First-principles data

Formula	System	Theory	EA [eV]
LiF	(001)-oriented slab, ≈10 Å thick, Li → Na substitution at the outermost Li sites	MS2	0.57